Crystal; Symmetry; Functional; Remark; Static k value
orthorhombic Mg2BiN3; Cmc21, no. 36; r²SCAN; doubtful; 11.1